Within r²SCAN, Sc4YN5 (I4/mmm) (remark: doubtful) is found to have a conduction-band effective mass of 0.23 m₀.
Na3Li3As2 (P3m1) was studied in r²SCAN, where its conduction-band effective mass equals 0.16 m₀.
Within GLLB-SC, CdZnMo2O8 (P2) ((100) biaxial strain, ε = +1.6%) is found to have a conduction-band effective mass of 1.93 m₀.
Within LDA, defect chalcopyrite zinc gallium selenide (I-4) ((001) biaxial strain, ε = +3%) is found to have a conduction-band effective mass of 0.13 m₀.
Zn6S3SeTe2 (Pmm2) was studied in GGA-PBEsol, where its conduction-band effective mass equals 0.12 m₀.
vacancy-ordered double perovskite cesium hexachlorostannate(IV) (uniaxial [001] strain of +1.6%) was studied in r2SCAN+D3(BJ), where its conduction-band effective mass equals 0.57 m₀.
LaScAl2O6 (I-42m) (at 1.5 GPa) was studied in r²SCAN, where its conduction-band effective mass equals 1.30 m₀.
Within r²SCAN, Al4P3As (Pmm2) is found to have a conduction-band effective mass of 0.31 m₀.
Cs2Sn2Cl3Br3 (P-4m2) was studied in GGA-PBEsol, where its conduction-band effective mass equals 0.09 m₀.
Within AM05, lutetium tantalate (LuTaO4) (P-4m2) (remark: doubtful) is found to have a conduction-band effective mass of 0.69 m₀.
Within LAK, NaLaZr2O6 (Pmma) (+3.6% biaxial strain in the (010) plane) is found to have a conduction-band effective mass of 0.81 m₀.
zinc metavanadate (ZnV2O6) (C2) (uniaxial [001] strain of +1.5%) was studied in GGA-PBEsol, where its conduction-band effective mass equals 3.17 m₀.
MgIn2HfO6 (P-3m1) (+1.5% uniaxial strain along [11-20]) was studied in r2SCAN+D3(BJ)-ATM, where its conduction-band effective mass equals 0.33 m₀.
HgZn3S4 (P3m1) (+1.5% biaxial strain in the (0001) plane) was studied in mBJ, where its conduction-band effective mass equals 0.27 m₀.
BaAl2ZrO6 (I-42m) was studied in revTPSS, where its conduction-band effective mass equals 1.91 m₀.
C40 chromium disilicide was studied in GGA-PBE, where its conduction-band effective mass equals 0.85 m₀. As measured, it has an electron mass of 7 m_e (C40, density-of-states, approximate).